Within r2SCAN+rVV10, In2NpBr4Cl2 [C2/m] is found to have a magnetic polarization J of 0.12 T.

FeCo5 [Cmmm] was studied in r2SCAN, where its magnetic polarization J equals 2.17 T and its degree of spin polarisation at the Fermi energy equals -65 %.